First-principles data

Crystal & Symmetry & Functional & P-type doping limit above the valence-band top [eV] & N-type doping limit below the conduction-band bottom [eV] \\
\hline
Ag2GaAlO4 & P2/m & the study of doping limits (r2SCAN, against HSE06's band edges) & -0.61 & 0.24 \\